Simulation summary

Calculations on Ge4 Si7 Sn1 in Cm ((010) plane strained biaxially by -1%) with PBEsol (remark: doubtful: the gap is so narrow that the bands may be crossed or inverted) yield a calculated smallest direct gap of 0.165 eV.
With rVV10, we obtain for C6H2Br4 in P2_1/c a calculated smallest direct gap of 3.240 eV.
In the lab, unstrained S3 Sc2 (Fddd) shows a band gap of 2.8 eV. Calculations on S3 Sc2 in Fddd (-1.6% uniaxial strain parallel to [001]) with LC-ωPBE yield a calculated smallest direct gap of 6.599 eV.
With DD-RSH-CAM, we obtain for Al2Ti2O7 in C2/c a calculated smallest direct gap of 7.253 eV.
Calculations on C8H8N2Se2 in C2/c (under 3 GPa pressure) with SCAN0 yield a calculated smallest direct gap of 2.591 eV.
Calculations on Cu3AgCd2Si2O4Te4 in C2 with PBEsol yield a calculated smallest direct gap of 0.803 eV.
With r2SCANh, we obtain for Au1 Ga1 Hg2 Te4 in I-4 (remark: doubtful: the run may have ended in a false, metastable or unconverged electronic or spin state) a calculated smallest direct gap of 0.172 eV.
Calculations on Bi1 Cs1 Ge1 I6 in P312 with HSE06 yield a calculated smallest direct gap of 3.186 eV.